DFT results

Sr3Pd4Al4 (Immm) was studied in DFT-r2SCAN, where its ε″ (interband, 0.5 eV) equals 64, its ε″ (interband, 0.75 eV) equals 32, its ε″ (interband, 1 eV) equals 28, its ε″ (interband, 1.25 eV) equals 29, its ε″ (interband, 1.5 eV) equals 19 and its ε″ (interband, 2 eV) equals 12.